Simulation summary

rutile titanium dioxide in P42/mnm, Tc_Ti, charge +1, spin 1, about C2 symmetry, nucleus: Ti with 6 O at 1.88 to 2.03 Å, 3.01 Å from the atom with the most spin, mean of 2 alike | PBEsol on HSE06 geometries (remark: hardly checked against measurements for such a metal) | ⁴⁷Ti isotropic hyperfine coupling constant: -5.40 MHz | axial component of the ⁴⁷Ti hyperfine tensor, (A∥ − a_iso)/2: -0.40 MHz